First-principles data

Crystal, Case, Theory, Remark, "Zr 3d5/2 binding energy (referenced to the vacuum level of the adsorbate-free surface, calibrated to one measured line) [eV]"
"hydroxylated hexagonal La2O3(0001), with 10.0 OH per nm²", "Zr atom (in C6H16N2Zr; bonded to 2 N, and to 3 O of the surface) of the adsorbed product of the step O-H* + O-Zr(NEtMe)3* → (O)2Zr(NEtMe)2* + HNEtMe (earlier: Zr(NEtMe)4 binds at O-H and loses NEtMe as HNEtMe), coverage 0.83 per nm²", HSE06 ΔSCF on r2SCAN+rVV10 geometries, "its lab check passed, but had no case like this; one of several forms of this termination; the surface is metastable, as it has a lower form; its calibration, in a metal, may not carry over; the product may have lower forms; a little less sure, as it converged slowly; less sure for a transition metal in a compound", 183.68